Computed values

| Formula | Symmetry | System | Theory | Remark | Result |
|---|---|---|---|---|---|
| ordered CaMg0.5Zn1.5 | #194 | copper-on-magnesium substitution, 1/6 substitution | DFT-LDA | doubtful: it includes the strain energy of another functional's geometry | ΔE_sub 0.0 eV |
| Sc9ZrAl2 | #123 | germanium-on-aluminum substitution, 1/4 substitution | r2SCAN meta-GGA | - | mean density of states in a window of roughly ±0.4 eV centred on E_F 1.279 states/eV per atom |
| eta-Ti3N2 | #166 | carbon-on-nitrogen substitution, 1/14 substitution | r2SCAN meta-GGA | - | mean density of states in a window of roughly ±0.4 eV centred on E_F 0.493 states/eV per atom |
| Ta4MoCr | #123 | neutral molybdenum vacancy, 24-atom supercell, referenced to the pure elements | r2SCAN meta-GGA | - | energy of formation 2.9 eV |
| Ti5V3Al2N6 | #156 | manganese-on-vanadium substitution (site 1 of 3), 11.1% Mn-doped | r²SCAN+rVV10 | doubtful: the cells may be in different spin or electronic states, so their differences needn't come from the stated change | mean density of states in a window of roughly ±0.4 eV centred on E_F 0.453 states/eV per atom |
| ordered Sn1.5Si0.5S3 | #146 | - | r²SCAN+rVV10 | doubtful: it relaxed to a cell whose proportions differ from the given one's by over 8% | calculated E_g 1.1 eV |
| CaCuF5 | C2/c | - | PBEsol+D3 | not the ground state; doubtful: it includes the strain energy of another functional's geometry | E_f -2.4 eV per atom |
| half-Heusler ZrNiGe | - | phosphorus-on-germanium substitution, 1/8 substitution | r2SCAN meta-GGA | - | ΔE_sub -0.2 eV |